First-principles data

We ran transition-state theory on optB88-vdW//r2SCAN+rVV10 (no better than guessing on published processes) on the initial uptake of WOCl4 with no inhibitor on bare TiN(100) against amorphous Al<sub>2</sub>O<sub>3</sub> terminated by 7.2 OH per nm² (under 10 Pa of precursor) (remark: r2SCAN+rVV10 missed its lab check on sticking probabilities; first steps on ideal surfaces, not a film's selectivity; one patch of a glass that a learned potential made; the slab has a lower form; this approach missed its lab check on selectivity; uptake on Al2O3 may be too high; uptake on TiN(100) may be too high) and found that its orders of magnitude in uptake-rate ratio, TiN(100) over Al<sub>2</sub>O<sub>3</sub>, at 250 °C is 0.0, its orders of magnitude in uptake-rate ratio, TiN(100) over Al<sub>2</sub>O<sub>3</sub>, at 400 °C is 0.0 and its orders of magnitude in uptake-rate ratio, TiN(100) over Al<sub>2</sub>O<sub>3</sub>, at 550 °C is 0.0.